Computed values

Formula & Space group & Method & Mean distance from the Y site to its 8 nearest neighbours [Å] \\
\hline
monoclinic LaYTaNbO$_8$ & P2 & r2SCAN & 2.404 \\
M'-yttrium tantalate & P2/c & PBE & 2.395 \\